Relaxed structures from a DFT study of C on Si's site next to Sc on Si's site in SiC (P63mc); 4H polytype, on the Si site with 4 C at 1.88 to 1.89 Å

They can include metastable forms, forms that only their symmetry keeps from distorting, and reference structures, such as a clean host or a free molecule. Many lattices were held, and may come from another functional. Learned potentials proposed many of the starting structures, and made any amorphous part.

A supercell with the defect (81 C, 1 Sc and 78 Si atoms, charge -1), relaxed in r2SCAN:
160
Lattice="-6.1558 10.6622 0 7.6948 -2.6655 -10.0772 -12.3116 -5.3311 0" pbc="T T T"
Si -6.15 -5.313 -10.072
Si -6.173 -0.02 -10.076
Si 0.001 0.009 -10.076
Si 1.53 2.709 -10.074
Si 4.616 2.652 -10.074
Si 3.059 5.313 -10.068
Si 1.518 7.962 -10.072
C 0.016 5.34 -8.393
C -6.153 -5.323 -8.182
C -3.083 -5.333 -8.187
C -7.691 -2.67 -8.184
C -4.614 -2.661 -8.188
C -1.539 -2.665 -8.188
C 1.538 -2.663 -8.19
C 4.622 -2.664 -8.188
C -9.224 -0.004 -8.187
C -6.157 -0.005 -8.185
C -3.075 0.007 -8.188
C 0.003 0.004 -8.187
C 3.077 -0.005 -8.192
C -10.768 2.668 -8.188
C -7.695 2.665 -8.191
C -4.619 2.665 -8.189
C -1.536 2.67 -8.189
C 1.542 2.664 -8.191
C -6.161 5.33 -8.192
C -3.084 5.336 -8.032
Si -4.617 -6.22 -7.555
Si -3.079 -3.553 -7.555
Si 0.005 -3.558 -7.562
Si -7.694 -0.893 -7.555
Si -4.612 -0.887 -7.553
Si -1.537 -0.884 -7.561
Si 1.536 -0.892 -7.556
Si 4.619 -0.892 -7.562
Si -9.232 1.775 -7.562
Si -6.153 1.778 -7.56
Si -3.078 1.788 -7.559
Si -0.002 1.78 -7.56
Si 3.077 1.773 -7.564
Si -7.693 4.444 -7.56
Si -1.529 4.463 -7.6
Si 1.525 4.454 -7.61
Si 0.002 7.091 -7.607
Si -6.149 -3.549 -7.547
Si -4.613 4.447 -7.543
Si -3.079 7.104 -7.543
C -7.694 -6.218 -5.669
C -9.237 -3.557 -5.671
C -3.079 -3.551 -5.657
C -10.782 -0.882 -5.695
C -7.696 -0.891 -5.664
C -4.613 -0.888 -5.653
C -1.538 -0.888 -5.666
C 1.536 -0.888 -5.658
C -12.31 1.763 -5.69
C -9.232 1.777 -5.667
C -6.157 1.778 -5.668
C -3.077 1.781 -5.66
C 0 1.77 -5.662
C -10.77 4.444 -5.659
C -7.695 4.443 -5.665
C -1.508 4.446 -5.677
C -6.15 7.104 -5.667
C -6.146 -3.547 -5.647
C -4.633 4.434 -5.639
C -3.081 7.13 -5.642
Si -1.529 -2.669 -5.053
Si -9.237 -0.001 -5.05
Si 1.536 2.668 -5.052
Si -3.072 5.332 -5.064
Si -6.158 -5.332 -5.041
Si -7.699 -2.669 -5.042
Si -4.606 -2.658 -4.997
Si -12.306 0 -5.042
Si -6.156 0.005 -5.043
Si -3.072 0.002 -5.032
Si -0.001 -0.006 -5.03
Si 3.077 -0.002 -5.041
Si -10.773 2.663 -5.047
Si -7.693 2.667 -5.041
Si -4.62 2.664 -5.03
Si -1.532 2.672 -5.046
Si -9.225 5.334 -5.034
Si -6.159 5.331 -5.025
Si -4.619 8 -5.025
Si -1.536 7.996 -5.045
C -9.236 -5.336 -3.153
C -10.778 -2.668 -3.159
C -7.707 -2.674 -3.167
C -12.305 0.004 -3.151
C -9.235 -0.003 -3.155
C -6.157 0.011 -3.168
C -13.847 2.662 -3.153
C -10.77 2.67 -3.152
C -7.693 2.668 -3.155
C -1.536 2.669 -3.154
C -12.321 5.324 -3.165
C -9.212 5.338 -3.151
C -3.074 5.326 -3.16
C -7.671 7.989 -3.189
C -4.599 -2.656 -3.075
C -3.066 -0.002 -3.144
C -0.003 -0.015 -3.132
C -4.617 2.657 -3.139
C -6.161 5.337 -3.13
C -4.623 7.996 -3.131
Si -10.776 -4.451 -2.52
Si -7.695 -4.445 -2.522
Si -12.312 -1.774 -2.52
Si -9.24 -1.782 -2.518
Si -6.194 -1.755 -2.517
Si -2.981 -1.775 -2.477
Si -13.851 0.884 -2.523
Si -10.768 0.894 -2.518
Si -7.693 0.892 -2.52
Si -4.611 0.872 -2.518
Si -1.534 0.895 -2.508
Si -15.391 3.549 -2.519
Si -12.314 3.551 -2.514
Si -9.223 3.565 -2.517
Si -6.157 3.556 -2.515
Si -3.077 3.551 -2.521
Si -10.772 6.177 -2.513
Si -4.61 6.214 -2.515
Si -7.689 6.26 -2.491
Si -6.176 8.861 -2.483
C -6.353 -1.672 -0.698
C -10.783 6.001 -0.692
C -10.788 -4.47 -0.626
C -12.317 -1.763 -0.625
C -9.284 -1.787 -0.623
C -4.594 0.841 -0.625
C -13.858 0.874 -0.625
C -10.768 0.903 -0.623
C -7.708 0.92 -0.624
C -1.511 0.931 -0.615
C -15.41 3.547 -0.624
C -12.341 3.519 -0.62
C -3.08 3.546 -0.624
C -9.199 3.571 -0.622
C -6.161 3.572 -0.622
C -13.857 6.214 -0.628
C -4.604 6.211 -0.62
C -7.681 6.419 -0.567
C -6.259 8.784 -0.552
C -8.834 8.892 -0.628
Sc -10.725 8.017 -0.099
Si -10.8 -2.677 0
Si -7.727 -2.655 -0.012
Si -12.307 0.01 -0.001
Si -9.237 0 -0.003
Si -6.184 0.005 -0.01
Si -2.994 -0.034 -0.001
Si -4.613 2.649 -0.003
Si -10.766 2.686 -0.002
Si -15.393 5.325 -0.004
Si -12.318 5.299 -0.008
Si -9.219 5.364 -0.001
C -7.63 8.034 -0.02
